1. MgZn2Te3 (magnesium zinc telluride) (space group Imm2, #44): DFT (r2SCAN) E_f -0.72 eV/atom
2. CsYSe2 (space group P-3m1): PET-OMAD-S+D3(BJ) (machine-learned potential) elastic stiffness constant C44 22.94 GPa, Poisson's ratio (Hill) 0.270, vL (polycrystal) 3.675 km s⁻¹, polycrystalline transverse sound velocity 2.063 km s⁻¹, elastic Debye temperature θD 219.8 K
3. Ga3B2P3Sb2 (space group R3m, #160), under biaxial strain of +1% in the (0001) plane: PET-OMAD-S (machine-learned potential) min. optical phonon freq. at Γ (imag. as negative) 36.41 cm^-1
4. TaIrGe (tantalum iridium germanide) (space group P-62m, #189): DFT (PBEsol) elastic stiffness constant C33 324.7 GPa, elastic stiffness constant C44 97.59 GPa, Poisson's ratio (Hill) 0.346, vL (polycrystal) 4.793 km s⁻¹, polycrystalline transverse sound velocity 2.325 km s⁻¹, elastic Debye temperature θD 313.1 K
5. ordered Mg0.5Zn0.5S (space group I-42d, #122), +3% [110] uniaxial strain, lateral dimensions fixed: DFT (r2SCAN) strain energy per atom 6.340 meV atom⁻¹, longitudinal stress in uniaxial tension (+) or compression (−) 3.150 GPa
6. PdO2 (palladium oxide) (space group R-3m, #166), lattice parameters set to NiO2 values: HSE06+D3 min. optical phonon freq. at Γ (imag. as negative) 589.4 cm^-1
7. Ti2Sn3S7Se3 (space group P3m1), -1.5% uniaxial strain along [11-20]: HSE06+D3(BJ) calculated direct gap Eg,dir 0.790 eV, strain energy per atom 2.363 meV atom⁻¹, longitudinal stress in uniaxial tension (+) or compression (−) -2.333 GPa
8. GaInCuNaTe4 (space group I-4, #82): hybrid DFT (HSE06) calculated direct gap Eg,dir 1.338 eV, harmonic average of the effective mass of holes over crystal directions 0.287 m_e